Formula	System	Theory	Remark	NQCC C_Q for ¹⁷O [MHz]
amorphous GaZnO_x (Ga/Zn = 1/5)	O atom (bonded to 1 Ga and 3 Zn; 3.02 Å from the defect) at interstitial H (charge +1; as a hydroxyl; nearest metals Zn at 2.4 Å, Zn at 2.5 Å, Zn at 2.5 Å, Zn at 2.6 Å and Zn at 2.8 Å)	HSE06 on r2SCAN geometries	such values missed their lab check; a learned potential made the glass; includes a lasting rearrangement of the glass; the sign means little, as η is near 1	-2.72